DFT results

Q: What does rVV10 give for ZrPbS3Se (Cmc21)?
A: The hole mass (harmonic mean over directions) is 0.564 m_e, the shear modulus (Hill average) is 13.58 GPa, the Young's modulus (Hill average) is 34.59 GPa, the highest zone-centre vibration of the computed cell is 488.0 cm⁻¹ and the Poisson's ratio (Hill average) is 0.274.

Task: estimate the r2SCAN result for Cu2ZnGeSe4 (I-4).
Answer: hole mass (harmonic mean over directions) 0.154 m_e